DFT results

crystal; system; functional; remark; energy of the crystal that it was cut from relative to the bulk monoclinic (P21/c) phase [meV per cation]
a free-standing (111) film of 2 cation layers cut from cubic P-43m HfO2; bare; r²SCAN on r²SCAN+rVV10 geometries; not checked against measurements; 176.4
free-standing ZrO2 slab (parent phase: polar orthorhombic Pca21, orientation: (011), cation layers: 8); polar axis [001], HF-covered surfaces (1 HF/38 Å² each); r²SCAN+rVV10; not checked against measurements; 34.8